DFT results

Within ωB97M-V/SMD//B3LYP-D4 with no outer waters, the [RuI(H2O)5]²⁺ complex in water (octahedral, doublet) is found to have a Wiberg bond order of the Ru–I bond of 0.77, a lowest Ru–OH2 Wiberg bond index of 0.28 and a largest Ru–O(water) Wiberg bond index of 0.40.